r²SCAN run on InGaZnO4 (amorphous, low density, 5.24 g/cm³), O atom (bonded to 1 In and 2 Ga; 2.52 Å from the defect) at an O vacancy holding one H (charge -1; as H on metal; the missing O was bonded to 2 Ga and 1 Zn; nearest metals Ga at 1.4 Å, Ga at 1.4 Å, Zn at 1.9 Å, Ga at 3.8 Å and In at 3.8 Å) (remark: not checked against measurements; a learned potential made the glass; metals trap two of the electrons, and in HSE06 such forms are almost never as stable as charge +1; without the cell's charged background, about 0.2 eV higher per unit of positive charge; with the core hole its sign may differ) finished: initial-state O 1s binding-energy shift (relative to its element's mean in the defect-free film) = -0.18 eV, initial-state O 1s binding-energy shift (relative to the same atom without the defect) = -0.22 eV